{"compound": "CsCuBr3", "space_group": "I4/mmm", "method": "PBEsol+DMFT", "largest lasting moment of a d shell in the paramagnet [μB]": 0.000, "largest instantaneous moment of a d shell [μB]": 0.467}
{"compound": "Ag5NiSn2", "space_group": "R3m, no. 160", "method": "PBEsol+DMFT", "largest lasting moment of a d shell in the paramagnet [μB]": 0.088, "largest instantaneous moment of a d shell [μB]": 0.934, "mass enhancement of the quasiparticles": 1.187}
{"compound": "Mn3Al3SiGe2", "space_group": "Aem2, no. 39", "method": "PBEsol+DMFT", "largest lasting moment of a d shell in the paramagnet [μB]": 0.101, "largest instantaneous moment of a d shell [μB]": 1.809}
{"compound": "Co2N", "space_group": "Pbcn, no. 60", "method": "PBEsol+DMFT", "largest lasting moment of a d shell in the paramagnet [μB]": 0.309, "largest instantaneous moment of a d shell [μB]": 1.546, "mass enhancement of the quasiparticles": 1.643}
{"compound": "Hf2TiMoO8", "space_group": "C2/m, no. 12", "method": "PBEsol+DMFT", "largest lasting moment of a d shell in the paramagnet [μB]": 1.802, "largest instantaneous moment of a d shell [μB]": 2.152}
{"compound": "PtNb2S6", "space_group": "P-1, no. 2", "system": "C2/m-type ordering", "method": "PBEsol+DMFT", "largest lasting moment of a d shell in the paramagnet [μB]": 0.219, "largest instantaneous moment of a d shell [μB]": 1.680, "mass enhancement of the quasiparticles": 1.139}
{"compound": "Sc3PtMn2", "space_group": "P4/mmm, no. 123", "method": "PBEsol+DMFT", "largest lasting moment of a d shell in the paramagnet [μB]": 3.162, "largest instantaneous moment of a d shell [μB]": 3.391}
{"compound": "Co3Ni3GeSi5", "space_group": "Pmm2, no. 25", "method": "PBEsol+DMFT", "largest lasting moment of a d shell in the paramagnet [μB]": 0.311, "largest instantaneous moment of a d shell [μB]": 1.359, "mass enhancement of the quasiparticles": 1.560}
{"compound": "Ti2Si2MoC5", "space_group": "P3m1", "method": "PBEsol+DMFT", "largest lasting moment of a d shell in the paramagnet [μB]": 0.269, "largest instantaneous moment of a d shell [μB]": 1.767, "mass enhancement of the quasiparticles": 1.162}
{"compound": "BaCaTaNbO6", "space_group": "F-43m, no. 216", "system": "with the lattice vectors of BaSrTaNbO6", "method": "PBEsol+DMFT", "largest lasting moment of a d shell in the paramagnet [μB]": 0.359, "largest instantaneous moment of a d shell [μB]": 1.575, "mass enhancement of the quasiparticles": 1.268}
{"compound": "CaPdS2O", "space_group": "Cmcm", "system": "on the lattice of SrPdS2O", "method": "PBEsol+DMFT", "largest lasting moment of a d shell in the paramagnet [μB]": 0.151, "largest instantaneous moment of a d shell [μB]": 0.955, "mass enhancement of the quasiparticles": 1.123}
{"compound": "HfTiCoIn", "space_group": "P4mm", "system": "-2% uniaxial strain along [110]", "method": "PBEsol+DMFT", "largest lasting moment of a d shell in the paramagnet [μB]": 0.468, "largest instantaneous moment of a d shell [μB]": 1.655, "mass enhancement of the quasiparticles": 1.415}